Simulation summary

A surface Co atom (bonded to 9 Co, and to Si of the adsorbate; level with the adsorbate-free surface's top heavy atom) beside the adsorbed product of the step SiH3(NiPr2) → SiH3* + NiPr2* on bare Co(0001) (coverage 1.19 per nm²) was studied in r²SCAN+rVV10 (remark: the product may have lower forms), where its shortest bond length Co-Co equals 2.37 Å, its longest bond length Co-Co equals 2.57 Å and its bond length Co-Si (to the adsorbate) equals 2.23 Å.